First-principles data

At the DFT-r2SCAN level, the (10-10) facet of hexagonal Ta8Ni7B6 [#174] (spin-restricted) shows a surface energy of 2.39 J/m². According to DFT-r2SCAN, the (111) facet of orthorhombic TmNi2RuBe2 [#65] (spin-restricted) has a surface energy of 2.35 J/m². According to DFT-r2SCAN, the (112) facet of tetragonal MnB [#141] has a surface energy of 2.44 J/m². According to DFT-r2SCAN, the (001) facet of tetragonal ErPt6Ga [#123] has a surface energy of 1.81 J/m². At the DFT-r2SCAN level, the (010) facet of orthorhombic Zr3P [#63] shows a surface energy of 1.79 J/m². At the DFT-r2SCAN level, the (100) surface of CaErIr2 [P4/mmm] shows a surface energy of 1.57 J/m². At the DFT-r2SCAN level, the (105) facet of tetragonal Th2Zr2Ir [#139] shows a surface energy of 0.94 J/m². According to r2SCAN+rVV10, the (211) facet of NaCl-type HgO (remark: perhaps lowered by a distortion) has a surface energy of 0.53 J/m².